Simulation summary

DD-PBE0 on HSE06 geometries predicts that interstitial tungsten (W$_{i}$) in sapphire (Al$_2$O$_3$) (charge +1, spin 1/2, about Ci symmetry, nucleus: Al with 6 O at 1.79 to 2.22 Å and 1 W at 2.28 Å, 2.28 Å from the atom with the most spin, mean of 2 alike) has an e²qQ/h of ²⁷Al of -12.1 MHz and a N↑ − N↓ in the atom's Voronoi cell of 0.006 electrons.
DD-PBE0 on HSE06 geometries predicts that antisite aluminum on the nitrogen sublattice (Al$_{N}$) in AlN (charge +3, spin 1/2, about C1 symmetry, nucleus: Al with 4 N at 1.84 to 1.90 Å, 4.57 Å from the atom with the most spin) (remark: this charge is never the stable one) has an e²qQ/h of ²⁷Al of -5.38 MHz and a N↑ − N↓ in the atom's Voronoi cell of 0.008 electrons.